Simulation summary

Calculations on a vacancy of C next to interstitial H in 3C-SiC [F-43m] (3C polytype, charge 0, spin 1/2, about C2v symmetry, nucleus: C with 4 Si at 1.89 Å, 1.89 Å from the atom with the most spin, mean of 2 alike) with HSE06 yield a principal ¹³C hyperfine coupling constant of smallest magnitude of 21.7 MHz, an intermediate-magnitude principal value of the ¹³C hyperfine tensor of 22.0 MHz, an A(¹³C) principal value (largest in magnitude) of 35.7 MHz and a core polarisation term of the ¹³C isotropic HFCC of -4.21 MHz.

Calculations on interstitial C next to interstitial H in C [Fd-3m] (charge 0, spin 1/2, about Cs symmetry, nucleus: C with 1 H at 1.01 Å and 3 C at 1.32 to 1.44 Å, part of the defect, 1.32 Å from the atom with the most spin) with HSE06 yield a principal ¹³C hyperfine coupling constant of smallest magnitude of -24.6 MHz, an intermediate-magnitude principal value of the ¹³C hyperfine tensor of -25.6 MHz, an A(¹³C) principal value (largest in magnitude) of -32.2 MHz and a core polarisation term of the ¹³C isotropic HFCC of 2.40 MHz.